NaZn13-type BaCu<sub>13</sub>
functional: r²SCAN
absorptive part of the interband relative permittivity at 0.5 eV: 104
absorptive part of the interband relative permittivity at 0.75 eV: 49
absorptive part of the interband relative permittivity at 1 eV: 31
absorptive part of the interband relative permittivity at 1.25 eV: 16
absorptive part of the interband relative permittivity at 1.5 eV: 12
absorptive part of the interband relative permittivity at 2 eV: 13

LaSb<sub>2</sub>P (Pm)
functional: r2SCAN+rVV10
absorptive part of the interband relative permittivity at 3 eV: 16
absorptive part of the interband relative permittivity at 5 eV: 9.8

SrLaGa (Pnma)
functional: r²SCAN
absorptive part of the interband relative permittivity at 3 eV: 9.9
absorptive part of the interband relative permittivity at 5 eV: 4.1

Ca<sub>2</sub>Cu<sub>3</sub>Ga<sub>6</sub> (P-62m)
functional: r²SCAN
absorptive part of the interband relative permittivity at 0.5 eV: 44
absorptive part of the interband relative permittivity at 0.75 eV: 61
absorptive part of the interband relative permittivity at 1 eV: 72
absorptive part of the interband relative permittivity at 1.25 eV: 52
absorptive part of the interband relative permittivity at 1.5 eV: 27
absorptive part of the interband relative permittivity at 2 eV: 19

ScMg<sub>2</sub>Zr (P4/mmm)
functional: r²SCAN
absorptive part of the interband relative permittivity at 0.5 eV: 28
absorptive part of the interband relative permittivity at 0.75 eV: 33
absorptive part of the interband relative permittivity at 1 eV: 26
absorptive part of the interband relative permittivity at 1.25 eV: 25
absorptive part of the interband relative permittivity at 1.5 eV: 27
absorptive part of the interband relative permittivity at 2 eV: 26

Ti<sub>4</sub>AlGeC<sub>2</sub> (P-6m2)
functional: r²SCAN
absorptive part of the interband relative permittivity at 0.5 eV: 39
absorptive part of the interband relative permittivity at 0.75 eV: 31
absorptive part of the interband relative permittivity at 1 eV: 31
absorptive part of the interband relative permittivity at 1.25 eV: 27
absorptive part of the interband relative permittivity at 1.5 eV: 22
absorptive part of the interband relative permittivity at 2 eV: 16

CuAgZn<sub>2</sub> (I-4m2)
functional: r²SCAN
absorptive part of the interband relative permittivity at 0.5 eV: 8.9
absorptive part of the interband relative permittivity at 0.75 eV: 19
absorptive part of the interband relative permittivity at 1 eV: 39
absorptive part of the interband relative permittivity at 1.25 eV: 26
absorptive part of the interband relative permittivity at 1.5 eV: 9.6
absorptive part of the interband relative permittivity at 2 eV: 12

TaNb<sub>4</sub>Sn (C2/m)
functional: r²SCAN
absorptive part of the interband relative permittivity at 0.5 eV: 88
absorptive part of the interband relative permittivity at 0.75 eV: 61
absorptive part of the interband relative permittivity at 1 eV: 43
absorptive part of the interband relative permittivity at 1.25 eV: 35
absorptive part of the interband relative permittivity at 1.5 eV: 29
absorptive part of the interband relative permittivity at 2 eV: 25

BaLaMg<sub>6</sub> (Amm2)
functional: r²SCAN
absorptive part of the interband relative permittivity at 0.5 eV: 86
absorptive part of the interband relative permittivity at 0.75 eV: 46
absorptive part of the interband relative permittivity at 1 eV: 37
absorptive part of the interband relative permittivity at 1.25 eV: 29
absorptive part of the interband relative permittivity at 1.5 eV: 21
absorptive part of the interband relative permittivity at 2 eV: 13

Y<sub>3</sub>Mg<sub>4</sub>Cu<sub>4</sub> (Immm)
functional: r²SCAN
absorptive part of the interband relative permittivity at 3 eV: 5.4
absorptive part of the interband relative permittivity at 5 eV: 5.3

RuIrZnGe (F-43m)
functional: r²SCAN
absorptive part of the interband relative permittivity at 0.5 eV: 27
absorptive part of the interband relative permittivity at 0.75 eV: 13
absorptive part of the interband relative permittivity at 1 eV: 6.7
absorptive part of the interband relative permittivity at 1.25 eV: 5.0
absorptive part of the interband relative permittivity at 1.5 eV: 5.4
absorptive part of the interband relative permittivity at 2 eV: 13

CaRh<sub>4</sub>P<sub>3</sub> (P4/mmm)
functional: r²SCAN
absorptive part of the interband relative permittivity at 3 eV: 10
absorptive part of the interband relative permittivity at 5 eV: 8.9